| Formula | Space group | Case | Method | Remark | Result |
|---|---|---|---|---|---|
| transition state of the gas-phase protolysis Ni(acac)2 + N2H4 → Ni(NH2NH)(acac) + Hacac | - | singlet path, step 2 of 2; Hacac: acetylacetone (enol), acac: acetylacetonate | ωB97X-V | spin-contaminated | magnitude of the imaginary frequency 720 cm-1; total Hirshfeld charge on the first reactant's atoms -0.34 e |
| the reaction MoO2I2* → MoO2I* + I* on Mo(110) precovered with 8.9 C per nm² | - | 1.12 nm² cell | harmonic transition-state theory on rev-vdW-DF2 | this method missed its lab check on clean surfaces' barriers; the surface itself rearranges; the layer rearranges into a higher form than its reference, and a lower one may exist; it may split as it lands; the layer has a lower arrangement that the search missed; may include a further rebuilding of the surface | log10 of the forward rate constant in s⁻¹ (200 °C) 9.8; log10 of the forward rate constant in s⁻¹ (300 °C) 10.2; log10 of the forward rate constant in s⁻¹ (400 °C) 10.5 |
| amorphous In-Ga-O with In:Ga = 3:1 | - | Ga atom (bonded to 5 O at 1.87 to 2.15 Å), defect-free, quenched sample 1 | DFT (r2SCAN) | such values missed their lab check; a learned potential made the glass | quadrupole coupling C_Q of ⁷¹Ga -9.5 MHz; field-gradient asymmetry η 0.51 |
| reactant complex of the gas-phase reaction Ru(C2H5)Cp(CO) + cyclo[NHSiH2NHSiH2] → RuH(cyclo[NSiH2NHSiH2])(C2H5)Cp(CO) | - | singlet; second reactant: a molecular model of a silazane ring of two Si; surface modeled: silicon nitride | PW6B95-D3(BJ)//ωB97X-D3(BJ) | not checked against measurements; a structure keeps a stray imaginary mode | enthalpy at 298 K relative to the separated reactants -98.9 kJ/mol |
| amorphous In-Ga-Zn oxide (In:Ga:Zn = 5:1:3) | - | In atom (neighbours O at 2.08, 2.12, 2.14 and 2.29 Å; nearest metal Ga at 2.99 Å; 1.94 Å from the defect) with the most spin in its sphere at an O vacancy (charge +1; the missing O was bonded to 3 In and 1 Zn; nearest metals In at 1.9 Å, In at 2.1 Å, In at 2.7 Å, Zn at 2.7 Å and In at 3.6 Å) | DFT (r2SCAN) | not checked against measurements; a learned potential made the glass; it may ionize in a larger cell; this method's Ga and In couplings were 30 to 70% too small in two measured radicals; the isotropic part lacks core polarization; this form is never the stable one in HSE06 | isotropic ¹¹⁵In hyperfine coupling 2403 MHz; principal ¹¹⁵In hyperfine value (smallest in size) 2328 MHz; principal ¹¹⁵In hyperfine value (middle in size) 2330 MHz; principal ¹¹⁵In hyperfine value (largest in size) 2550 MHz |
| amorphous TiO₂ film surface with an areal OH density of 4.1/nm² | - | reaction [C2H5O]* + Ru(tmm)(CO)3 → [C2H5O]Ru(tmm)(CO)2* + CO (Ru(tmm)(CO)3 = tricarbonyl(trimethylenemethane)ruthenium) at a full inhibitor layer of ethanol (bound by EtOH + OH* → C2H5O* + H2O; 4.1 per nm²), less one molecule per cell,, 1.46 nm² cell, gas at 10 Pa | transition-state theory on r²SCAN+rVV10 | not checked against measurements; one patch of a glass that a learned potential made; with estimated vibrations | Arrhenius activation energy of desorption of the gaseous product (250 °C) 0.23 eV; log10 of the prefactor of desorption of the gaseous product in s⁻¹ (250 °C) 14.3; log10 of the rate constant of desorption of the gaseous product in s⁻¹ (250 °C) 12.1 |
| amorphous HfO2 with 6.7 OH per nm² | - | reaction O-H* + MoO2Cl2 → O-MoO2Cl* + HCl at a full inhibitor layer of butylphosphonic acid (bound by BuPO3H2 + OH* → PC4H10O3* + H2O; 3.3 per nm²), 1.19 nm² cell | optB88-vdW//r²SCAN+rVV10 | not checked against measurements; one patch of a glass that a learned potential made | transition-state energy (relative to the separated reactants) 0.10 eV; activation barrier (from the adsorbed state) 0.87 eV; shift of the transition-state energy by the inhibitor (inhibited less uninhibited surface, each at its best site) 1.07 eV; reaction energy (from the separated reactants to the adsorbed products) -0.05 eV; reaction energy (from the separated reactants to the separated products) 0.05 eV |
| gas-phase ion-pair formation e⁻ + GeH3Me → GeH2Me⁺ + H⁻ + e⁻ | - | - | CCSD(T)//ωB97X-D3(BJ) | not checked against measurements | thermochemical threshold energy at 0 K 10.23 eV |
| amorphous In-Ga-O with In:Ga = 2:1 | - | O atom (bonded to 2 In and 2 Ga at 1.82 to 2.22 Å), defect-free, quenched sample 2 | HSE06 on r²SCAN geometries | such values missed their lab check; a learned potential made the glass | quadrupole coupling C_Q of ¹⁷O -2.63 MHz |
| C | Fd-3m | As on C's site next to N on C's site, in its lowest form at each charge | hybrid DFT (HSE06) | - | lowest principal value of the elastic dipole (positive if it expands the crystal) (charge 0) 10.0 eV; middle principal value of the elastic dipole (positive if it expands the crystal) (charge 0) 32.4 eV; highest principal value of the elastic dipole (positive if it expands the crystal) (charge 0) 65.0 eV |
| Ru(EtCp)2 adsorbed on Ru(10-11) | - | - | r²SCAN+rVV10//rev-vdW-DF2 | the same calculation in rev-vdW-DF2 missed its lab check on binding energies | harmonic free energy of adsorption at 10 Pa (200 °C) -0.78 eV; harmonic free energy of adsorption at 10 Pa (300 °C) -0.50 eV; harmonic free energy of adsorption at 10 Pa (400 °C) -0.22 eV |
| CaF2-type NiSi₂ | - | Sc substituting for Ni (Sc_{Ni}) | DFT (r2SCAN) | not checked against measurements | relaxation volume 22.3 Å³; slope of the formation energy with tensile biaxial strain in the (001) plane -138 meV/%; slope of the formation energy with tensile strain under uniaxial stress along [100] -41 meV/% |